Computed values

ωB97M-V/C-PCM//B3LYP-D4 gives the H<sub>2</sub>SO<sub>4</sub>-assisted Si(NH<sub>2</sub>)<sub>2</sub>F-NHSiH<sub>3</sub> + H2O reaction (aqueous Si–N cleavage, silicon nitride cluster model) (3 extra explicit H2O, [preassociated etchant] = 1 M, associative mechanism) (remark: this method missed its lab check) a Gibbs free energy of the reactant complex relative to the separated reactants at 25 °C of 1.3 kJ mol⁻¹, a Gibbs free energy of the first intermediate (adduct) relative to the separated reactants at 25 °C of -37.0 kJ mol⁻¹, a ΔG(TS2, 2 H transfers) vs. separated reactants at 25 °C of -24.8 kJ mol⁻¹, a ΔG of the second intermediate vs. separated reactants (adduct, 25 °C) of -73.9 kJ mol⁻¹, a TS3 free energy referenced to the free reactants (Si-O bond making, 25 °C) of -61.9 kJ mol⁻¹ and a G(INT3, adduct) − G(separated reactants) at 25 °C of -77.8 kJ mol⁻¹.
ωB97M-V/C-PCM//B3LYP-D4 gives the aqueous cleavage of the Si-N bond of Si(NHSiH3)2F-NHSiH3 (a cluster model of silicon nitride) by water (helped by NH3) (3 further explicit waters, etchant at 1 mol/L, associative path) (remark: this method missed its lab check) a Gibbs free energy of the reactant complex relative to the separated reactants at 25 °C of 32.9 kJ mol⁻¹, an activation free energy ΔG‡ from the isolated reactants to TS1 at 25 °C (H transfer with formation of the Si-O bond) of 58.5 kJ mol⁻¹, a Gibbs free energy of the first intermediate (adduct) relative to the separated reactants at 25 °C of 25.8 kJ mol⁻¹, a ΔG of TS2 vs. separated reactants (H transfer, 25 °C) of 46.8 kJ mol⁻¹, a ΔG of the second intermediate vs. separated reactants (adduct, 25 °C) of 21.0 kJ mol⁻¹ and a relative Gibbs energy of TS3 (Si-N scission, 25 °C, separated reactants = 0) of 23.5 kJ mol⁻¹.
ωB97M-V/C-PCM//B3LYP-D4 gives the Si–O cleavage reaction Si(CH<sub>3</sub>)(OH)<sub>2</sub>–OSiH<sub>3</sub> + F⁻ + NH<sub>4</sub>⁺ in water (cluster model of low-k OSG) (3 extra explicit H2O, [preassociated etchant] = 1 M, associative mechanism) (remark: this method missed its lab check) a Gibbs free energy of the reactant complex relative to the separated reactants at 25 °C of 10.2 kJ mol⁻¹, an activation free energy from the separated reactants to the first transition state (Si–F bond formation) at 25 °C of 50.5 kJ mol⁻¹, a ΔG(INT) vs. separated reactants (adduct, 25 °C) of 35.6 kJ mol⁻¹, a Gibbs energy of the Si–O cleavage transition state (TS2) at 25 °C measured from the reactants at infinite separation of 65.1 kJ mol⁻¹ and a Gibbs energy ΔG of the post-reactive complex relative to the reactants at infinite separation (25 °C) of 25.5 kJ mol⁻¹.
ωB97M-V/SMD//B3LYP-D4 predicts that the aqueous cleavage of the Si-O bond of Si(CH3)3-OSi(OH)3 (a cluster model of a silylated oxide or low-k film) by H2SO4 (extra explicit H2O: 3, etchant: 1 mol/L, preassociated, pathway: direct, no adduct) (remark: this method missed its lab check) has a Gibbs free energy of the reactant complex relative to the separated reactants at 25 °C of 18.1 kJ mol⁻¹, a Gibbs energy of activation Δ‡G at 25 °C referenced to the separated reactants (Si–O bond making and breaking, 2 hydrogen transfers) of 95.0 kJ mol⁻¹ and a Gibbs energy ΔG of the post-reactive complex relative to the reactants at infinite separation (25 °C) of 24.2 kJ mol⁻¹.
r2SCAN-D4/SMD//B3LYP-D4 gives the aqueous cleavage of the Al-O bond of Al(OH)2(H2O)-OSi(OH)3 (a cluster model of a silicate of Al) by water (helped by NH3) (3 further explicit waters, etchant at 1 mol/L, hydrolysis) (remark: this method missed its lab check; includes the metal's uptake of water; the metal may hold too few waters; forms with a further bridge, which can be much lower, were left out) a Gibbs free energy of the reactant complex relative to the separated reactants at 25 °C of -52.9 kJ mol⁻¹, a Gibbs energy of activation Δ‡G from separated reactants (aluminum–oxygen bond cleavage, T = 25 °C) of 23.3 kJ mol⁻¹ and a Gibbs energy ΔG of the post-reactive complex relative to the reactants at infinite separation (25 °C) of -38.4 kJ mol⁻¹.
PBE0-D3(BJ)/SMD//B3LYP-D4 gives the cleavage of the Sn–O bond by aqueous HF<sub>2</sub>⁻ in the Sn(OH)<sub>3</sub>-OSn(OH)<sub>3</sub> cluster model of SnO<sub>2</sub> (3 additional explicit water molecules, 1 M etchant, pathway in which the metal first binds the incoming group) (remark: this method missed its lab check; includes the metal's uptake of water; the metal may hold too few waters; forms with a further bridge, which can be much lower, were left out) a Gibbs free energy of the reactant complex relative to the separated reactants at 25 °C of -41.3 kJ mol⁻¹, an activation free energy ΔG‡ from the isolated reactants to TS1 at 25 °C (H transfer with formation of the Sn-F bond) of -28.3 kJ mol⁻¹, a Gibbs free energy at 25 °C of intermediate Int1 (after the metal binds a new ligand other than water, before bond cleavage) referenced to the infinitely separated reactants of -72.0 kJ mol⁻¹, a free energy of the second transition state (Sn–F bond formation and hydrogen transfer) with respect to the isolated reactants at 25 °C of -41.3 kJ mol⁻¹, a G(INT2) − G(separated reactants) at 25 °C (bond intact, new non-aqua ligand on the metal) of -103.0 kJ mol⁻¹ and a relative Gibbs energy of TS3 (Sn-O scission, 25 °C, separated reactants = 0) of -60.4 kJ mol⁻¹.
PBE0-D3(BJ)/SMD//B3LYP-D4 gives the aqueous oxidation of the Si-Si bond of SiF2-Si on an edge of a ten-atom cage cut from silicon and capped with H, as on a (100) face (a cluster model of silicon) by peracetic acid (extra explicit H2O: 3, etchant: 1 mol/L, reaction type: multistep oxidation) (remark: this method missed its lab check) a Gibbs free energy of the reactant complex relative to the separated reactants at 25 °C of 19.8 kJ mol⁻¹, an activation free energy ΔG‡ from the isolated reactants to TS1 at 25 °C (H transfer with formation of the Si-O bond) of 40.9 kJ mol⁻¹, a ΔG(INT) vs. separated reactants (adduct, 25 °C) of 34.7 kJ mol⁻¹, a ΔG(25 °C) for separated reactants → TS2 (Si–Si and O–O cleavage with Si–O formation and H transfer) of 45.8 kJ mol⁻¹ and a Gibbs energy ΔG of the post-reactive complex relative to the reactants at infinite separation (25 °C) of -478.0 kJ mol⁻¹.
r2SCAN-D4/SMD//B3LYP-D4 gives the aqueous cleavage of the Si-N bond of Si(OH)3-NHSiH3 (a cluster model of silicon nitride) by H2O2 (keeping its O-O bond) (1 M etchant, 3 more waters treated explicitly, associative channel) (remark: this method missed its lab check) a Gibbs free energy of the reactant complex relative to the separated reactants at 25 °C of 12.0 kJ mol⁻¹, a Gibbs free energy of the first intermediate (adduct) relative to the separated reactants at 25 °C of 73.3 kJ mol⁻¹, a ΔG of the second intermediate vs. separated reactants (adduct, 25 °C) of 15.9 kJ mol⁻¹, a relative Gibbs energy of TS3 (Si-N scission, 25 °C, separated reactants = 0) of 30.3 kJ mol⁻¹ and a Gibbs energy ΔG of the post-reactive complex relative to the reactants at infinite separation (25 °C) of -10.5 kJ mol⁻¹.
ωB97M-V/SMD//B3LYP-D4 predicts that the aqueous cleavage of the Si-Si bond of SiH-Si at a corner of a ten-atom cage cut from silicon and capped with H, as on a (111) face (a cluster model of silicon) by water (+3 explicit H2O, pure H2O, associative) (remark: this method missed its lab check) has a Gibbs free energy of the reactant complex relative to the separated reactants at 25 °C of 21.2 kJ mol⁻¹, a Gibbs free energy of the first intermediate (adduct) relative to the separated reactants at 25 °C of 117.9 kJ mol⁻¹, a free energy of the second transition state (Si–Si bond breaking) with respect to the isolated reactants at 25 °C of 139.7 kJ mol⁻¹, a second-intermediate free energy referenced to the free reactants (bond broken, entering group bonded to the centre, 25 °C) of 131.2 kJ mol⁻¹ and a Gibbs energy ΔG of the post-reactive complex relative to the reactants at infinite separation (25 °C) of -21.0 kJ mol⁻¹.
LC-ωPBE-D3(BJ)/SMD//B3LYP-D4 gives H<sub>3</sub>O⁺-mediated Ge–O bond hydrolysis in GeCl<sub>3</sub>–OGeH<sub>3</sub> (GeO<sub>2</sub> cluster model) in aqueous solution (1 M etchant, 3 more waters treated explicitly, associative channel) (remark: this method missed its lab check) a Gibbs free energy of the reactant complex relative to the separated reactants at 25 °C of 38.7 kJ mol⁻¹, an activation free energy from the separated reactants to the first transition state (Ge–O bond formation) at 25 °C of 64.9 kJ mol⁻¹, a Gibbs free energy of the first intermediate (adduct) relative to the separated reactants at 25 °C of 66.5 kJ mol⁻¹, a ΔG of the second intermediate vs. separated reactants (adduct, 25 °C) of 71.3 kJ mol⁻¹, a G(INT3, adduct) − G(separated reactants) at 25 °C of 54.3 kJ mol⁻¹ and a Gibbs free energy change at 25 °C on going from the separated reactants to transition state 4 (breaking of the Ge-O bond) of 69.3 kJ mol⁻¹.
ωB97M-V/C-PCM//B3LYP-D4 predicts that the aqueous cleavage of the Si-O bond of Si(CH2SiH3)(OH)2-OSiH3 (a cluster model of a low-k film or a silane's monolayer) by F⁻ (1 M etchant, 3 more waters treated explicitly, associative channel) (remark: this method missed its lab check) has a Gibbs free energy of the reactant complex relative to the separated reactants at 25 °C of 13.5 kJ mol⁻¹, an activation free energy from the separated reactants to the first transition state (Si–F bond formation) at 25 °C of 40.5 kJ mol⁻¹, a ΔG(INT) vs. separated reactants (adduct, 25 °C) of 34.0 kJ mol⁻¹, a Gibbs energy of the Si–O cleavage transition state (TS2) at 25 °C measured from the reactants at infinite separation of 62.4 kJ mol⁻¹ and a Gibbs energy ΔG of the post-reactive complex relative to the reactants at infinite separation (25 °C) of 29.5 kJ mol⁻¹.
ωB97M-V/C-PCM//B3LYP-D4 predicts that the aqueous cleavage of the Si-Si bond of Si(OSiH3)3-SiH3 (a cluster model of silicon under its native oxide) by HF (1 M etchant, 3 more waters treated explicitly, associative channel) (remark: this method missed its lab check) has a Gibbs free energy of the reactant complex relative to the separated reactants at 25 °C of 39.2 kJ mol⁻¹, a Gibbs activation energy ΔG‡ of TS1 measured from the separate reactants (2 H transfers with formation of the Si-F bond, 25 °C) of 74.9 kJ mol⁻¹, a Gibbs free energy of the first intermediate (adduct) relative to the separated reactants at 25 °C of 64.3 kJ mol⁻¹, a free energy of the second transition state (Si–Si bond breaking) with respect to the isolated reactants at 25 °C of 116.4 kJ mol⁻¹, a second-intermediate free energy referenced to the free reactants (bond broken, entering group bonded to the centre, 25 °C) of 99.4 kJ mol⁻¹ and a Gibbs free energy of TS3 (H transfer) relative to the separated reactants at 25 °C of 100.0 kJ mol⁻¹.
PBE0-D3(BJ)/SMD//B3LYP-D4 predicts that the cleavage of the Zr–O bond by aqueous OH⁻ in the Zr(OH)<sub>2</sub>F-OZr(OH)<sub>3</sub> cluster model of ZrO<sub>2</sub> (extra explicit H2O: 3, etchant: 1 mol/L, reaction type: hydrolysis) (remark: this method missed its lab check; includes the metal's uptake of water; the metal may hold too few waters; forms with a further bridge, which can be much lower, were left out) has a Gibbs free energy of the reactant complex relative to the separated reactants at 25 °C of -80.2 kJ mol⁻¹, a Gibbs energy of activation Δ‡G from separated reactants (zirconium–oxygen bond cleavage, T = 25 °C) of -34.0 kJ mol⁻¹ and a Gibbs energy ΔG of the post-reactive complex relative to the reactants at infinite separation (25 °C) of -64.9 kJ mol⁻¹.
ωB97M-V/C-PCM//B3LYP-D4 gives the aqueous-phase reaction of F⁻ with Si(SiH<sub>3</sub>)<sub>2</sub>(OH)-SiH<sub>3</sub> (Si cluster model) that breaks the Si-Si bond (1 M etchant, 6 more waters treated explicitly, associative channel) (remark: this method missed its lab check) a Gibbs free energy of the reactant complex relative to the separated reactants at 25 °C of 12.1 kJ mol⁻¹, an activation free energy from the separated reactants to the first transition state (Si–F bond formation) at 25 °C of 47.0 kJ mol⁻¹, a Gibbs free energy of the first intermediate (adduct) relative to the separated reactants at 25 °C of 28.5 kJ mol⁻¹, a second-intermediate free energy referenced to the free reactants (bond broken, entering group bonded to the centre, 25 °C) of 49.3 kJ mol⁻¹ and a Gibbs energy ΔG of the post-reactive complex relative to the reactants at infinite separation (25 °C) of -68.9 kJ mol⁻¹.
PBE0-D3(BJ)/SMD//B3LYP-D4 gives the aqueous cleavage of the Si-N bond of Si(OH)2-NH in the ring Si(OH)2NH(SiH2NH)2 (a cluster model of silicon nitride) by H3PO4 (3 further explicit waters, etchant at 1 mol/L, associative path) (remark: this method missed its lab check) a Gibbs free energy of the reactant complex relative to the separated reactants at 25 °C of 4.1 kJ mol⁻¹, an activation free energy from the separated reactants to the first transition state (Si–O bond formation) at 25 °C of 27.3 kJ mol⁻¹, a Gibbs free energy of the first intermediate (adduct) relative to the separated reactants at 25 °C of 5.0 kJ mol⁻¹, a ΔG of the second intermediate vs. separated reactants (adduct, 25 °C) of 9.9 kJ mol⁻¹, a ΔG of TS2 vs. separated reactants (H transfer, 25 °C) of 10.2 kJ mol⁻¹ and a G(INT3, adduct) − G(separated reactants) at 25 °C of 10.3 kJ mol⁻¹.
PBE0-D3(BJ)/SMD//B3LYP-D4 predicts that HF<sub>2</sub>⁻-induced rupture of the Si–Br bond of SiH<sub>3</sub>-Br in aqueous media (1 M etchant, 3 more waters treated explicitly, associative channel) (remark: this method missed its lab check) has a Gibbs free energy of the reactant complex relative to the separated reactants at 25 °C of 29.7 kJ mol⁻¹, a ΔG(INT) vs. separated reactants (adduct, 25 °C) of -20.2 kJ mol⁻¹ and a Gibbs energy ΔG of the post-reactive complex relative to the reactants at infinite separation (25 °C) of -42.9 kJ mol⁻¹.